Calculated properties

Calculations on the reaction [C2H2O2]H* + RuO4 → [C2H2O2]ORuO2(OH)* at a full inhibitor layer of acetic acid (bound by AcOH + OH* → C2H3O2* + H2O; 0.7 per nm²) on methylated amorphous SiO2 (a model of SiOCH), with 2.8 Si-CH3 and 1.4 OH per nm² (1.45 nm² cell, gas at 10 Pa) with transition-state theory on rev-vdW-DF2//r2SCAN+rVV10 (remark: not checked against measurements; one patch of a glass that a learned potential made; the slab may have a lower form; with estimated vibrations) yield a base-10 logarithm of the unimolecular rate constant from the adsorbed state in s⁻¹ at 250 °C of -0.5.
Calculations on the reaction Ru(tmm)(CO)3 → Ru(tmm)(CO)2* + CO (Ru(tmm)(CO)3 = tricarbonyl(trimethylenemethane)ruthenium) at a full inhibitor layer of acetic acid (bound by AcOH + OH* → C2H3O2* + H2O; 5.7 per nm²) on native cobalt oxide, modelled as wurtzite CoO(0001) with 5.7 bridging OH/nm² (surface cell area 1.40 nm², p = 10 Pa) with transition-state theory on optB88-vdW//r2SCAN+rVV10 (remark: not checked against measurements; from a constrained structure, not a true saddle; this method nearly closes the oxide's gap; with estimated vibrations) yield a base-10 logarithm of the unimolecular rate constant from the adsorbed state in s⁻¹ at 250 °C of -37.5.
Calculations on the reaction N-H* + Ti(NMe2)4 → N-Ti(NMe2)3* + HNMe2 (Ti(NMe2)4 = tetrakis(dimethylamido)titanium) at a full inhibitor layer of acetylacetone (enol) (bound by Hacac + NH2* → C5H7O2* + NH3; 3.4 per nm²) on a-Si₃N₄ with an areal density of 4.3 per nm² for NH₂ and 4.3 per nm² for NH (surface cell area 1.16 nm², p = 10 Pa) with transition-state theory on ωB97M-V//r2SCAN+rVV10 (remark: not checked against measurements; from a constrained structure, not a true saddle; its edge-sharing tetrahedra may be unusually reactive; one patch of a glass that a learned potential made; the slab has a lower form; with estimated vibrations) yield a base-10 logarithm of the unimolecular rate constant from the adsorbed state in s⁻¹ at 250 °C of -56.7.
Calculations on the reaction Mo(C6H6)2 → Mo(C6H6)* + C6H6 at a full inhibitor layer of aniline (bound by aniline + OH* → C6H6N* + H2O; 4.5 per nm²), less one molecule per cell, on amorphous Al2O3 with 7.2 OH per nm² (1.11 nm² cell, gas at 10 Pa) with transition-state theory on rev-vdW-DF2//r2SCAN+rVV10 (remark: not checked against measurements; from a constrained structure, not a true saddle; one patch of a glass that a learned potential made; the constraint may raise the top; the slab has a lower form; with estimated vibrations) yield a base-10 logarithm of the unimolecular rate constant from the adsorbed state in s⁻¹ at 250 °C of -35.4.
Calculations on the reaction MoO2Cl2 → MoO2Cl2* (between the inhibitors) at a full inhibitor layer of (dimethylamino)trimethylsilane (bound by SiMe3(NMe2) → SiC5H14N* + ½ H2; 1.9 per nm²) on clean Ru(0001) surface (surface cell area 1.57 nm², p = 10 Pa) with transition-state theory on rev-vdW-DF2//r2SCAN+rVV10 (remark: not checked against measurements; a lower path may exist; from a constrained structure, not a true saddle; the inhibitors move aside, over an unknown barrier; the top may be a constrained point on the way into the layer; with estimated vibrations) yield a base-10 logarithm of the unimolecular rate constant from the adsorbed state in s⁻¹ at 400 °C of 10.0.
With transition-state theory on optB88-vdW//r2SCAN+rVV10, we obtain for the reaction AlEt3 → AlEt2* + Et* (AlEt3 = triethylaluminium) on clean W(110) surface (surface cell area 1.13 nm², p = 10 Pa) (remark: r2SCAN+rVV10 missed its lab check on sticking probabilities; a lower path may exist; a lower, reacted state exists; the saddle may be that of another motion) a base-10 logarithm of the unimolecular rate constant from the adsorbed state in s⁻¹ at 250 °C of 12.8.
Calculations on the reaction O-H* + Hf(NMe2)4 → O-Hf(NMe2)3* + HNMe2 (Hf(NMe2)4 = tetrakis(dimethylamido)hafnium) at a full inhibitor layer of butylphosphonic acid (bound by BuPO3H2 + OH* → PC4H10O3* + H2O; 3.3 per nm²) on amorphous HfO₂ with 6.7 OH/nm² (surface cell area 1.19 nm², p = 10 Pa) with transition-state theory on rev-vdW-DF2//r2SCAN+rVV10 (remark: not checked against measurements; from a constrained structure, not a true saddle; one patch of a glass that a learned potential made; with estimated vibrations) yield a base-10 logarithm of the unimolecular rate constant from the adsorbed state in s⁻¹ at 250 °C of -15.4.
Calculations on the reaction EtOH → C2H5O* + H* (by C-H scission, with the H going to the surface's N; EtOH = ethanol) on pristine TiN(100) (surface cell area 1.16 nm², p = 10 Pa) with transition-state theory on optB88-vdW//r2SCAN+rVV10 (remark: r2SCAN+rVV10 missed its lab check on sticking probabilities; with estimated vibrations) yield a base-10 logarithm of the unimolecular rate constant from the adsorbed state in s⁻¹ at 250 °C of 1.4.
With transition-state theory on optB88-vdW//r2SCAN+rVV10, we obtain for the reaction [C4H7O]* + Mo(PhEt)2 → [C4H7O]Mo(PhEt)* + PhEt (Mo(PhEt)2 = bis(ethylbenzene)molybdenum) at a full inhibitor layer of butanal (bound by butanal → C4H7O* + ½ H2; 5.9 per nm²), less one molecule per cell, on clean Mo(110) surface (surface cell area 1.54 nm², p = 10 Pa) (remark: not checked against measurements; from a constrained structure, not a true saddle; the true top may be higher; with estimated vibrations) a base-10 logarithm of the unimolecular rate constant from the adsorbed state in s⁻¹ at 250 °C of -14.6.
Calculations on the reaction Hf(NMe2)4 → Hf(NMe2)3* + NMe2* (Hf(NMe2)4 = tetrakis(dimethylamido)hafnium) at a full inhibitor layer of methanesulfonic acid (bound by MeSO3H → CH3SO3* + ½ H2; 5.4 per nm²) on clean Cu(111) surface (surface cell area 1.48 nm², p = 10 Pa) with transition-state theory on rev-vdW-DF2//r2SCAN+rVV10 (remark: not checked against measurements; a lower path may exist; the inhibitors move aside, over an unknown barrier; the reference layer relaxed to a lower form; with estimated vibrations) yield a base-10 logarithm of the unimolecular rate constant from the adsorbed state in s⁻¹ at 250 °C of -9.5.